Simulation summary

When a Zn atom (bonded to 4 O; 3.04 Å from the defect) at an O vacancy holding two H (charge 0; as two H on metals; the missing O was bonded to 2 In and 2 Zn; nearest metals In at 2.1 Å, Zn at 2.2 Å, Zn at 2.4 Å, In at 2.8 Å and Zn at 3.0 Å) in a-InZnO (In:Zn = 1:2) is calculated with r²SCAN (remark: such values missed their lab check; a learned potential made the glass; includes a lasting rearrangement of the glass; the sign means little, as η is near 1), the quadrupole coupling C_Q of ⁶⁷Zn is -16.1 MHz and the field-gradient asymmetry η is 1.